Calculations on tetragonal Al4BaCu4 in I4/m (spin-restricted) with r2SCAN yield a density ρ of 5.07 g cm⁻³, a cohesion energy of 3.81 eV atom⁻¹ and a total DOS at the Fermi energy of 0.182 per eV per atom.
Calculations on Co2B in Fddd with r2SCAN yield a density ρ of 8.28 g cm⁻³, a signed distance to the hull of all other phases (positive above) of 8 meV per atom, a cohesion energy of 5.40 eV atom⁻¹ and a total DOS at the Fermi energy of 0.60 per eV per atom. Experimentally, Co2B (I4/mcm) has a density of 8100 kg/m³.
Calculations on orthorhombic NiGe in Pnma (no spin) with r2SCAN yield a density ρ of 8.21 g cm⁻³, a cohesion energy of 4.53 eV atom⁻¹ and a total DOS at the Fermi energy of 0.28 per eV per atom.
With r2SCAN, we obtain for triclinic AsF6Li3 in P1 a density ρ of 3.15 g cm⁻³, a signed distance to the hull of all other phases (positive above) of 36 meV per atom and a cohesion energy of 4.06 eV atom⁻¹.
With r2SCAN, we obtain for tetragonal BiZr3 in I-4 a density ρ of 8.29 g cm⁻³, a signed distance to the hull of all other phases (positive above) of -12 meV per atom, a cohesion energy of 5.16 eV atom⁻¹ and a total DOS at the Fermi energy of 0.59 per eV per atom.
With r2SCAN, we obtain for TiMnGa in P-62m a density ρ of 6.22 g cm⁻³, a cohesion energy of 3.98 eV atom⁻¹ and a total DOS at the Fermi energy of 0.607 per eV per atom.
With HSE06, we obtain for trigonal AgAs2AuBa2 in P-3m1 a density ρ of 7.27 g cm⁻³ and a signed distance to the hull of all other phases (positive above) of 3 meV per atom.
With r2SCAN+rVV10, we obtain for rhombohedral BBiO3 in R-3c a density ρ of 6.88 g cm⁻³ and a cohesion energy of 5.46 eV atom⁻¹.